{"formula": "cyclo[CH(SiI3)CHCHCHCH] adsorbed on Si/Ti-terminated C54-TiSi2(131) (axes a < b < c)", "xc": "rev-vdW-DF2", "remark": "some starts fell apart, so it may be short-lived", "zero-point energy change on adsorption [eV]": -0.03, "net Bader charge on the adsorbate [e]": -0.83, "work function change on adsorption (one adsorbate per 1.11 nm²) [eV]": 0.12, "highest harmonic wavenumber of the adsorbate [cm-1]": 3135}
{"formula": "Ni(acac)2 adsorbed on Al-terminated NiAl(100)", "case": "acac: acetylacetonate", "xc": "rev-vdW-DF2", "zero-point energy change on adsorption [eV]": -0.14, "net Bader charge on the adsorbate [e]": -5.48, "work function change on adsorption (one adsorbate per 1.49 nm²) [eV]": -0.68, "highest harmonic wavenumber of the adsorbate [cm-1]": 3035}
{"formula": "Al(CH3CH(CH2)CH3)I2 adsorbed on Al/Cu-terminated θ-CuAl2(101)", "xc": "rev-vdW-DF2", "remark": "some starts fell apart, so it may be short-lived", "zero-point energy change on adsorption [eV]": -0.01, "net Bader charge on the adsorbate [e]": -0.23, "work function change on adsorption (one adsorbate per 1.41 nm²) [eV]": -0.10, "highest harmonic wavenumber of the adsorbate [cm-1]": 2996}
{"formula": "AlI on the Al-terminated (10-11) surface of Ni2Al3", "xc": "rev-vdW-DF2", "zero-point energy change on adsorption [eV]": 0.04, "net Bader charge on the adsorbate [e]": -0.23, "work function change on adsorption (one adsorbate per 1.21 nm²) [eV]": 0.89, "highest harmonic wavenumber of the adsorbate [cm-1]": 382}